First-principles data

Calculations on a Co atom (in C12H10Co2O6; bonded to 4 C and Co, and to O of the surface) of reacted dicobalt hexacarbonyl tert-butylacetylene (rearranged) on hydroxylated m-ZrO2(-111) at a bridging OH coverage of 4.5 nm⁻² (surface coverage 0.75 nm⁻²) with r²SCAN on r²SCAN+rVV10 geometries (remark: other products may be lower) yield a ground-state q_Bader(Co) of 0.75 e, a Bader charge on Co in the core-hole state, including the charge of the hole of 0.57 e and a number of electrons gained by the adsorbate on core-hole formation from Bader analysis, which overestimates the charge transfer of 0.18.
With r2SCAN, we obtain for a Co-for-Si substitution in Pd2Si in P-62m (most favorable crystallographically distinct site) a net Bader charge of cobalt of 0.39 e, a Co site moment, m(Co) of 2.08 μ_B, a relaxation volume of 3.5 Å³, a shortest Co-Si interatomic distance of 2.50 angstrom and a shortest Co-Pd interatomic distance of 2.51 angstrom.
Calculations on an extra Co atom in organosilicate glass (SiCOH) with one methyl group to three Si (charge q = 0, average of all cells) with r2SCAN (remark: the glass is a bond-switching model; an electronic state is unsure) yield a Bader charge of Co at the transition state of migration of 0.39 e, a total magnetization at the diffusion saddle point of 2.3 μ_B, a nearest-neighbour distance of Co at the migration saddle point of 1.82 angstrom and a strain energy of the glass at the transition state of migration of 2.42 eV.
With r2SCAN, we obtain for Co migration by the vacancy mechanism in Mo3Si in Pm-3n (on Mo's site, paired with a vacancy of Mo) a q_Bader(Co) at the transition state of -0.38 e, a magnetic moment of Co at the transition state of 1.16 μ_B, a defect relaxation volume in the saddle-point configuration of -7.4 Å³, a shortest Co-Si interatomic distance at the saddle point of 2.42 angstrom and a shortest Co-Mo interatomic distance at the saddle point of 2.42 angstrom.